| crystal | system | functional | remark | result |
|---|---|---|---|---|
| Mo(110), with half a layer of O in threefold hollows (2×1) | surface Mo atom (bonded to O and 10 Mo, and to Cl of the adsorbate; 1.1 Å below the adsorbate-free surface's top heavy atom; one of 2 alike) beside reacted BCl3 (split into BCl2 (on Mo and O) and Cl (on Mo)), coverage 0.89 per nm² | RPBE ΔSCF on r2SCAN+rVV10 geometries | its lab check passed, but had no case like this; other products may be lower | core-level Mo 3d5/2 binding energy (from the Fermi level, calibrated to one measured line) 228.02 eV; core-level Mo 3d5/2 binding-energy shift (relative to the substrate's own line) 0.12 eV |
| reaction Cu(CF3C(O)CC(CF3)O)(vtms)* → Cu(vtms)* + CF3C(O)CC(CF3)O* on Cu(111) | vtms: vinyltrimethylsilane, SiC5H12 | harmonic transition-state theory on r2SCAN+rVV10//rev-vdW-DF2 | the same calculation in rev-vdW-DF2 missed its lab check on barriers; a lower minimum than the products' lies just after the saddle; no saddle was found on the path | log10 of the backward rate constant in s⁻¹ (300 °C, per site at unit coverages) 13.1 |
| phosphosilicate glass (PSG) with P:Si = 1:8 (Si32P4O74 model) | one Ar atom, one amorphous cell, at its Si8P2O10 ring bottleneck, nearest atom 2.11 Å from the center in the gas-free matrix, minimum penetrant–matrix distance Ar–O 2.81 Å | r2SCAN on r2SCAN+rVV10 geometries | not checked against measurements; the glass is a bond-switching model | barrier to permeation (highest point of the easiest path through the glass, relative to the free gas) 1.21 eV; barrier to diffusion (highest point of the easiest path through the glass, relative to the lowest site) 1.24 eV |
| melt-quenched amorphous InGaZnO4 (quench rate 270 K/ps) | Ga atom (bonded to 4 O; 3.54 Å from the defect) at an O vacancy (charge +2; the missing O was bonded to 2 In and 1 Ga; nearest metals Ga at 1.9 Å, In at 2.4 Å, In at 2.6 Å, Ga at 3.5 Å and Ga at 3.5 Å) | LAK on r2SCAN geometries | such values missed their lab check; a learned potential made the glass | quadrupole coupling C_Q of ⁷¹Ga 12.5 MHz |